Relaxed structures from a DFT study of Li on Ga's site at the threading edge (a-type) dislocation in GaN (P63mc)

They can include metastable forms and reference structures, such as a clean host or a free molecule. Learned potentials proposed many of the starting structures, and made any amorphous part.

The defect in the dipole's cell (Ga339LiN340, charge +2), relaxed in r2SCAN:
680
Lattice="27.1054 0 -0.0001 1.511 27.6512 -0.0001 0 0 10.3674" pbc="T T T"
Ga 16.19 1.613 -0.001
Ga 19.523 1.556 0
Ga 22.863 1.604 0.001
Ga 26.249 1.75 0.001
Ga 12.822 1.764 -0.001
Ga 2.557 1.928 0.001
Ga 9.427 1.94 0
Ga 5.996 2.108 0
Ga 4.128 4.717 0.008
Ga 7.861 4.735 0.008
Ga 1.948 7.35 0
Ga 10.041 7.399 0
Ga 17.972 9.795 -0.001
Ga 21.076 9.76 0
Ga 24.169 9.842 0.001
Ga 27.196 10.045 0.002
Ga 11.895 10.132 0
Ga 3.005 10.39 0
Ga 8.976 10.43 -0.001
Ga 19.519 12.523 0.002
Ga 22.583 12.549 0.003
Ga 25.588 12.764 0.001
Ga 1.44 13.066 -0.001
Ga 4.446 13.285 0
Ga 7.516 13.305 0
Ga 21.041 15.23 0.007
Ga 24.017 15.461 0.008
Ga 26.973 15.775 0.001
Ga 12.083 15.868 -0.001
Ga 2.887 15.985 0.001
Ga 9.049 16.025 0
Ga 5.966 16.068 0
Ga 16.741 18.414 0.002
Ga 25.314 18.484 0.013
Ga 13.709 18.608 0
Ga 1.256 18.69 0.003
Ga 4.369 18.803 0.001
Ga 7.506 18.822 0
Ga 10.629 18.752 0
Ga 18.875 21.123 0.001
Ga 26.478 21.337 0.004
Ga 2.641 21.49 0
Ga 21.051 23.716 0.016
Ga 17.537 23.898 0.005
Ga 24.538 23.915 0.019
Ga 14.149 24.078 -0.001
Ga 27.941 24.1 0.003
Ga 4.193 24.239 -0.001
Ga 19.351 26.499 0.003
Ga 22.725 26.502 0.004
Ga 15.946 26.659 0.001
Ga 26.139 26.665 0.005
Ga 2.441 26.838 0.002
Ga 12.556 26.835 0
Ga 5.834 26.985 0
Ga 9.177 26.984 -0.001
Ga 22.414 18.099 0.055
Ga 23.184 21.138 0.081
N 17.973 9.804 1.944
N 21.079 9.766 1.944
N 24.175 9.85 1.944
N 14.902 9.952 1.946
N 11.874 10.146 1.946
N 27.215 10.054 1.944
N 3.036 10.382 1.928
N 8.942 10.423 1.928
N 5.988 10.658 1.907
N 19.522 12.537 1.936
N 22.575 12.564 1.936
N 16.504 12.7 1.94
N 25.579 12.778 1.94
N 13.51 12.919 1.943
N 1.432 13.075 1.938
N 10.534 13.142 1.938
N 4.436 13.303 1.931
N 7.527 13.323 1.931
N 21.028 15.247 1.924
N 18.054 15.418 1.93
N 24.009 15.475 1.937
N 15.093 15.688 1.943
N 26.962 15.793 1.941
N 12.094 15.886 1.941
N 2.878 15.998 1.939
N 9.061 16.038 1.939
N 5.967 16.076 1.939
N 19.604 18.072 1.904
N 22.407 18.134 1.926
N 16.723 18.439 1.942
N 25.327 18.512 1.946
N 13.704 18.625 1.943
N 1.262 18.699 1.943
N 4.373 18.805 1.944
N 7.51 18.824 1.944
N 10.633 18.76 1.943
N 18.784 21.111 1.948
N 15.549 21.297 1.946
N 19.521 1.532 1.965
N 16.192 1.586 1.965
N 22.86 1.575 1.966
N 12.821 1.739 1.964
N 26.254 1.725 1.965
N 2.563 1.906 1.969
N 9.424 1.92 1.968
N 5.997 2.083 1.977
N 17.88 4.275 1.959
N 21.166 4.261 1.959
N 24.477 4.332 1.961
N 14.583 4.368 1.96
N 0.736 4.492 1.966
N 11.241 4.531 1.965
N 4.172 4.705 1.978
N 7.818 4.724 1.978
N 19.523 7.002 1.952
N 22.738 7.024 1.953
N 16.317 7.068 1.953
N 25.964 7.14 1.955
N 13.113 7.211 1.955
N 2.104 7.36 1.957
N 9.883 7.411 1.957
N 5.211 7.796 1.951
N 6.782 7.807 1.951
N 23.329 21.171 1.955
N 26.534 21.341 1.953
N 12.342 21.444 1.951
N 2.657 21.48 1.953
N 5.894 21.549 1.952
N 9.123 21.535 1.952
N 21.027 23.653 1.991
N 17.544 23.857 1.972
N 24.55 23.908 1.978
N 14.154 24.053 1.961
N 27.947 24.078 1.963
N 4.195 24.218 1.96
N 10.817 24.205 1.959
N 7.509 24.263 1.96
N 19.353 26.463 1.973
N 22.714 26.468 1.973
N 15.951 26.625 1.966
N 26.14 26.638 1.968
N 2.442 26.81 1.965
N 12.561 26.807 1.964
N 5.832 26.962 1.967
N 9.184 26.962 1.966
Ga 17.851 0.677 2.592
Ga 21.194 0.678 2.593
Ga 14.477 0.821 2.592
Ga 24.586 0.823 2.595
Ga 0.887 0.994 2.595
Ga 11.089 0.997 2.593
Ga 4.308 1.161 2.593
Ga 7.683 1.163 2.592
Ga 16.217 3.436 2.591
Ga 19.521 3.38 2.592
Ga 22.832 3.421 2.592
Ga 12.884 3.581 2.592
Ga 26.186 3.56 2.594
Ga 2.481 3.74 2.6
Ga 9.503 3.759 2.598
Ga 5.996 3.954 2.603
Ga 17.907 6.117 2.591
Ga 21.136 6.102 2.591
Ga 14.683 6.211 2.59
Ga 24.377 6.171 2.591
Ga 0.53 6.325 2.591
Ga 11.45 6.37 2.59
Ga 3.811 6.517 2.598
Ga 8.183 6.539 2.598
Ga 19.519 8.837 2.593
Ga 16.397 8.907 2.593
Ga 22.653 8.859 2.593
Ga 25.761 8.975 2.595
Ga 13.322 9.055 2.594
Ga 1.699 9.188 2.599
Ga 10.293 9.248 2.598
Ga 4.607 9.568 2.591
Ga 7.381 9.585 2.591
Ga 17.974 11.63 2.593
Ga 21.059 11.59 2.593
Ga 24.137 11.68 2.593
Ga 14.943 11.794 2.592
Ga 27.15 11.9 2.592
Ga 11.946 12.001 2.591
Ga 3.003 12.212 2.592
Ga 8.974 12.253 2.592
Ga 5.986 12.425 2.593
Ga 19.508 14.341 2.595
Ga 22.582 14.373 2.591
Ga 16.496 14.527 2.59
Ga 25.576 14.614 2.591
Ga 13.526 14.767 2.59
Ga 1.428 14.911 2.591
Ga 10.531 14.977 2.59
Ga 4.441 15.113 2.593
Ga 7.506 15.133 2.592
Ga 21.071 17.025 2.588
Ga 18.05 17.212 2.59
Ga 23.964 17.31 2.574
Ga 15.138 17.531 2.591
Ga 26.906 17.634 2.592
Ga 12.122 17.724 2.589
Ga 2.845 17.824 2.591
Ga 5.946 17.901 2.59
Ga 9.054 17.864 2.59
Ga 19.83 19.746 2.646
Ga 17.017 20.259 2.584
Ga 24.988 20.348 2.564
Ga 13.883 20.454 2.584
Ga 28.189 20.523 2.586
Ga 4.294 20.633 2.587
Ga 10.703 20.591 2.586
Ga 7.504 20.654 2.587
Ga 19.214 22.942 2.603
Ga 22.901 22.906 2.6
Ga 15.78 23.127 2.589
Ga 26.303 23.162 2.587
Ga 2.554 23.31 2.588
Ga 12.442 23.278 2.587
Ga 5.862 23.382 2.588
Ga 9.147 23.37 2.588
Ga 21.04 25.56 2.594
Ga 17.612 25.713 2.59
Ga 24.471 25.735 2.597
Ga 14.213 25.893 2.591
Ga 27.882 25.909 2.593
Ga 10.841 26.047 2.59
Ga 4.165 26.057 2.591
Ga 7.507 26.105 2.59
Li 22.491 19.764 2.838
N 17.909 6.124 4.544
N 21.131 6.111 4.544
N 14.701 6.214 4.543
N 24.358 6.179 4.544
N 0.464 6.32 4.542
N 11.519 6.361 4.542
N 3.603 6.497 4.532
N 8.397 6.517 4.532
N 19.515 8.835 4.537
N 16.397 8.9 4.536
N 22.648 8.856 4.537
N 13.334 9.039 4.536
N 25.751 8.964 4.536
N 1.674 9.166 4.536
N 10.322 9.222 4.536
N 4.55 9.552 4.506
N 7.442 9.57 4.507
N 17.964 11.62 4.532
N 21.058 11.583 4.532
N 24.146 11.665 4.531
N 14.934 11.779 4.534
N 27.162 11.88 4.533
N 11.939 11.978 4.535
N 3.006 12.198 4.524
N 8.975 12.24 4.525
N 5.988 12.389 4.513
N 19.496 14.331 4.525
N 22.59 14.357 4.523
N 16.492 14.521 4.529
N 25.588 14.595 4.53
N 13.519 14.748 4.535
N 1.439 14.895 4.531
N 10.524 14.962 4.532
N 4.448 15.094 4.527
N 7.5 15.114 4.527
N 21.028 16.992 4.507
N 18.084 17.237 4.516
N 23.976 17.285 4.516
N 15.159 17.52 4.536
N 26.903 17.617 4.536
N 12.129 17.712 4.536
N 2.844 17.814 4.535
N 5.945 17.893 4.535
N 9.053 17.855 4.535
N 20.276 19.863 4.506
N 17.166 20.251 4.539
N 24.895 20.312 4.544
N 13.926 20.452 4.544
N 28.157 20.526 4.546
N 4.285 20.638 4.544
N 10.715 20.592 4.543
N 7.504 20.658 4.543
N 5.861 23.4 4.55
N 9.149 23.385 4.55
N 17.846 0.7 4.56
N 21.197 0.703 4.56
N 14.473 0.847 4.556
N 24.587 0.854 4.558
N 0.89 1.029 4.559
N 11.086 1.025 4.558
N 4.315 1.201 4.564
N 7.677 1.2 4.563
N 19.519 3.397 4.552
N 22.832 3.443 4.553
N 16.215 3.453 4.552
N 12.886 3.599 4.553
N 26.183 3.584 4.554
N 2.479 3.767 4.564
N 9.507 3.781 4.563
N 5.997 4.024 4.579
N 19.222 22.936 4.574
N 22.849 22.976 4.579
N 15.797 23.128 4.557
N 26.286 23.174 4.558
N 2.548 23.331 4.552
N 12.449 23.291 4.551
N 21.033 25.587 4.571
N 17.611 25.736 4.559
N 24.466 25.761 4.565
N 14.214 25.916 4.555
N 27.881 25.939 4.558
N 4.169 26.088 4.557
N 7.507 26.13 4.555
N 10.838 26.073 4.556
N 21.8 19.861 4.677
Ga 4.845 7.766 5.131
Ga 7.149 7.782 5.131
Ga 16.19 1.613 5.183
Ga 19.522 1.556 5.184
Ga 22.863 1.604 5.184
Ga 12.822 1.764 5.183
Ga 26.25 1.751 5.185
Ga 2.557 1.928 5.185
Ga 9.427 1.94 5.184
Ga 5.996 2.108 5.184
Ga 17.881 4.29 5.181
Ga 21.164 4.278 5.181
Ga 24.468 4.35 5.181
Ga 14.591 4.381 5.18
Ga 0.713 4.501 5.181
Ga 11.263 4.537 5.179
Ga 4.128 4.717 5.192
Ga 7.861 4.735 5.191
Ga 19.522 7.006 5.181
Ga 22.723 7.029 5.181
Ga 16.33 7.069 5.18
Ga 25.916 7.141 5.18
Ga 13.162 7.207 5.178
Ga 1.948 7.35 5.184
Ga 10.041 7.399 5.183
Ga 17.971 9.794 5.183
Ga 21.076 9.76 5.184
Ga 24.169 9.842 5.185
Ga 14.908 9.939 5.182
Ga 27.196 10.045 5.185
Ga 11.895 10.132 5.184
Ga 3.005 10.39 5.183
Ga 8.976 10.43 5.183
Ga 5.989 10.611 5.175
Ga 19.518 12.521 5.186
Ga 22.583 12.549 5.185
Ga 16.495 12.683 5.182
Ga 25.589 12.764 5.183
Ga 13.501 12.897 5.182
Ga 1.439 13.067 5.182
Ga 10.529 13.132 5.182
Ga 4.446 13.285 5.184
Ga 7.516 13.305 5.184
Ga 21.039 15.227 5.187
Ga 18.053 15.401 5.183
Ga 24.017 15.463 5.18
Ga 15.081 15.662 5.183
Ga 26.972 15.776 5.183
Ga 12.083 15.868 5.183
Ga 2.887 15.986 5.184
Ga 9.048 16.025 5.184
Ga 5.966 16.068 5.183
Ga 19.647 18.062 5.185
Ga 22.408 18.1 5.184
Ga 16.736 18.415 5.187
Ga 25.308 18.488 5.181
Ga 13.707 18.608 5.184
Ga 1.255 18.691 5.184
Ga 4.368 18.803 5.183
Ga 7.505 18.822 5.183
Ga 10.628 18.752 5.183
Ga 18.856 21.128 5.186
Ga 23.172 21.15 5.174
Ga 15.586 21.294 5.176
Ga 26.474 21.335 5.173
Ga 12.348 21.449 5.18
Ga 2.64 21.49 5.181
Ga 9.121 21.542 5.181
Ga 5.887 21.558 5.181
Ga 21.051 23.718 5.199
Ga 17.536 23.902 5.19
Ga 24.54 23.922 5.192
Ga 14.149 24.078 5.183
Ga 27.941 24.1 5.185
Ga 4.193 24.239 5.183
Ga 10.812 24.224 5.182
Ga 7.506 24.28 5.182
Ga 19.351 26.5 5.185
Ga 22.724 26.504 5.187
Ga 15.945 26.66 5.185
Ga 26.14 26.667 5.188
Ga 2.442 26.838 5.185
Ga 12.556 26.835 5.183
Ga 5.834 26.985 5.183
Ga 9.177 26.984 5.183
N 19.522 1.531 7.148
N 16.192 1.586 7.149
N 22.859 1.574 7.149
N 12.82 1.741 7.148
N 26.252 1.723 7.149
N 17.88 4.275 7.142
N 21.166 4.261 7.143
N 24.477 4.332 7.145
N 14.583 4.368 7.144
N 0.736 4.492 7.149
N 11.241 4.532 7.149
N 19.524 7.002 7.136
N 22.738 7.024 7.136
N 16.318 7.069 7.137
N 25.964 7.14 7.138
N 13.114 7.211 7.139
N 2.104 7.359 7.141
N 9.882 7.411 7.141
N 5.211 7.796 7.134
N 6.782 7.807 7.134
N 17.974 9.806 7.128
N 21.079 9.767 7.127
N 24.175 9.85 7.128
N 14.903 9.953 7.129
N 11.874 10.146 7.129
N 27.215 10.053 7.128
N 3.036 10.381 7.112
N 8.942 10.423 7.112
N 5.988 10.658 7.091
N 19.524 12.542 7.12
N 22.575 12.566 7.119
N 16.505 12.702 7.124
N 25.58 12.774 7.123
N 13.51 12.919 7.127
N 1.433 13.073 7.121
N 10.534 13.141 7.121
N 4.436 13.302 7.114
N 7.527 13.323 7.114
N 21.036 15.259 7.106
N 18.056 15.424 7.115
N 24.014 15.467 7.115
N 15.092 15.688 7.127
N 26.964 15.789 7.125
N 12.094 15.885 7.125
N 2.879 15.998 7.122
N 9.061 16.038 7.123
N 5.968 16.076 7.122
N 19.604 18.091 7.094
N 22.467 18.09 7.109
N 16.718 18.443 7.127
N 25.339 18.503 7.125
N 13.701 18.624 7.127
N 1.27 18.701 7.126
N 4.376 18.805 7.127
N 7.511 18.824 7.128
N 10.632 18.76 7.127
N 18.679 21.139 7.12
N 23.401 21.17 7.126
N 15.528 21.298 7.13
N 26.553 21.344 7.129
N 12.334 21.445 7.134
N 2.665 21.483 7.134
N 5.895 21.55 7.135
N 9.121 21.535 7.135
N 14.149 24.057 7.144
N 27.948 24.078 7.146
N 4.195 24.219 7.144
N 10.816 24.206 7.143
N 7.509 24.264 7.143
N 15.948 26.63 7.149
N 2.442 26.81 7.149
N 12.56 26.809 7.147
N 2.563 1.906 7.152
N 9.424 1.92 7.152
N 5.997 2.083 7.16
N 4.172 4.705 7.162
N 7.817 4.724 7.162
N 21.03 23.642 7.175
N 17.533 23.873 7.155
N 24.546 23.894 7.158
N 19.353 26.462 7.156
N 22.714 26.463 7.157
N 26.138 26.633 7.152
N 5.832 26.962 7.15
N 9.183 26.962 7.15
Ga 17.852 0.677 7.776
Ga 21.195 0.676 7.777
Ga 14.476 0.823 7.776
Ga 24.585 0.821 7.778
Ga 0.887 0.994 7.779
Ga 11.088 0.998 7.777
Ga 4.308 1.162 7.777
Ga 7.683 1.164 7.776
Ga 16.217 3.436 7.775
Ga 19.521 3.38 7.775
Ga 22.832 3.42 7.776
Ga 12.883 3.582 7.776
Ga 26.186 3.559 7.778
Ga 2.481 3.74 7.783
Ga 9.503 3.759 7.782
Ga 5.996 3.954 7.787
Ga 17.907 6.117 7.775
Ga 21.136 6.102 7.775
Ga 14.683 6.212 7.774
Ga 24.377 6.171 7.775
Ga 0.53 6.324 7.775
Ga 11.45 6.371 7.774
Ga 3.811 6.517 7.781
Ga 8.183 6.539 7.781
Ga 19.519 8.838 7.777
Ga 16.398 8.908 7.777
Ga 22.653 8.859 7.777
Ga 25.761 8.975 7.779
Ga 13.322 9.055 7.778
Ga 1.699 9.187 7.783
Ga 10.293 9.248 7.782
Ga 4.608 9.568 7.775
Ga 7.381 9.585 7.775
Ga 17.976 11.633 7.777
Ga 21.059 11.591 7.777
Ga 24.136 11.678 7.778
Ga 14.944 11.795 7.776
Ga 27.152 11.898 7.776
Ga 11.947 12 7.775
Ga 3.004 12.211 7.776
Ga 8.975 12.253 7.776
Ga 5.987 12.425 7.776
Ga 19.51 14.347 7.778
Ga 22.583 14.372 7.778
Ga 16.498 14.529 7.774
Ga 25.582 14.604 7.775
Ga 13.526 14.767 7.773
Ga 1.432 14.908 7.775
Ga 10.531 14.977 7.774
Ga 4.442 15.112 7.776
Ga 7.507 15.133 7.776
Ga 21.049 17.026 7.78
Ga 18.055 17.226 7.772
Ga 24.025 17.27 7.789
Ga 15.137 17.531 7.774
Ga 26.925 17.627 7.775
Ga 12.121 17.723 7.773
Ga 2.851 17.823 7.775
Ga 5.948 17.9 7.774
Ga 9.054 17.864 7.774
Ga 19.849 19.839 7.769
Ga 22.25 19.852 7.752
Ga 16.999 20.265 7.776
Ga 25.074 20.321 7.784
Ga 13.874 20.455 7.768
Ga 28.206 20.524 7.771
Ga 4.299 20.633 7.771
Ga 10.7 20.591 7.77
Ga 7.504 20.654 7.771
Ga 19.189 22.941 7.783
Ga 22.903 22.943 7.8
Ga 15.774 23.128 7.77
Ga 26.311 23.161 7.775
Ga 2.556 23.311 7.772
Ga 12.44 23.279 7.77
Ga 5.863 23.383 7.772
Ga 9.147 23.37 7.771
Ga 21.036 25.559 7.779
Ga 17.608 25.72 7.776
Ga 24.471 25.731 7.781
Ga 14.211 25.895 7.774
Ga 27.883 25.909 7.777
Ga 10.84 26.047 7.774
Ga 4.166 26.057 7.775
Ga 7.507 26.105 7.774
N 17.847 0.699 9.743
N 21.197 0.702 9.744
N 14.473 0.846 9.74
N 24.587 0.851 9.741
N 0.89 1.028 9.743
N 11.086 1.025 9.741
N 4.315 1.201 9.747
N 7.677 1.2 9.747
N 19.519 3.396 9.736
N 22.832 3.442 9.736
N 16.215 3.453 9.736
N 12.886 3.599 9.737
N 26.183 3.583 9.738
N 2.479 3.767 9.748
N 9.507 3.781 9.747
N 17.909 6.124 9.728
N 21.131 6.11 9.728
N 14.702 6.214 9.727
N 24.358 6.179 9.728
N 0.464 6.32 9.726
N 11.519 6.361 9.726
N 3.603 6.496 9.716
N 8.397 6.517 9.716
N 19.515 8.835 9.721
N 16.397 8.9 9.72
N 22.648 8.856 9.72
N 13.334 9.039 9.72
N 25.751 8.964 9.719
N 1.674 9.166 9.72
N 10.322 9.222 9.72
N 4.55 9.552 9.69
N 7.442 9.57 9.69
N 17.965 11.621 9.715
N 21.058 11.583 9.715
N 24.146 11.665 9.715
N 14.934 11.779 9.717
N 27.162 11.88 9.717
N 11.939 11.978 9.719
N 3.006 12.198 9.708
N 8.975 12.24 9.709
N 5.988 12.389 9.697
N 19.5 14.333 9.707
N 22.591 14.357 9.707
N 16.493 14.521 9.712
N 25.587 14.595 9.713
N 13.52 14.748 9.718
N 1.44 14.894 9.714
N 10.524 14.962 9.715
N 4.449 15.094 9.711
N 7.5 15.114 9.711
N 21.043 16.996 9.686
N 18.087 17.235 9.699
N 23.979 17.286 9.711
N 15.161 17.52 9.72
N 26.906 17.615 9.718
N 12.129 17.712 9.72
N 2.845 17.814 9.719
N 5.945 17.893 9.719
N 9.053 17.855 9.719
N 20.242 19.839 9.71
N 21.813 19.859 9.691
N 17.168 20.254 9.736
N 24.904 20.306 9.735
N 13.927 20.453 9.73
N 28.158 20.526 9.73
N 4.285 20.638 9.728
N 10.715 20.592 9.728
N 7.504 20.658 9.727
N 15.796 23.129 9.739
N 26.287 23.172 9.741
N 2.549 23.33 9.736
N 12.449 23.291 9.735
N 5.861 23.4 9.734
N 9.149 23.385 9.733
N 17.611 25.735 9.745
N 24.465 25.755 9.747
N 14.214 25.916 9.739
N 27.881 25.938 9.741
N 4.169 26.088 9.741
N 7.507 26.13 9.739
N 10.838 26.073 9.74
N 5.997 4.024 9.763
N 19.221 22.933 9.754
N 22.845 22.956 9.759
N 21.033 25.585 9.754
Ga 4.845 7.766 10.315
Ga 7.149 7.782 10.315
Ga 17.881 4.29 10.365
Ga 21.164 4.277 10.365
Ga 24.468 4.35 10.365
Ga 14.591 4.381 10.363
Ga 0.713 4.501 10.365
Ga 11.263 4.537 10.363
Ga 19.522 7.006 10.364
Ga 22.723 7.029 10.364
Ga 16.331 7.069 10.363
Ga 25.916 7.141 10.364
Ga 13.162 7.207 10.362
Ga 14.908 9.939 10.366
Ga 5.989 10.611 10.359
Ga 16.495 12.682 10.366
Ga 13.501 12.897 10.365
Ga 10.529 13.132 10.366
Ga 18.054 15.4 10.364
Ga 15.082 15.662 10.366
Ga 19.653 18.059 10.355
Ga 15.589 21.294 10.359
Ga 12.349 21.449 10.364
Ga 9.121 21.542 10.365
Ga 5.888 21.558 10.366
Ga 10.812 24.224 10.366
Ga 7.506 24.28 10.366
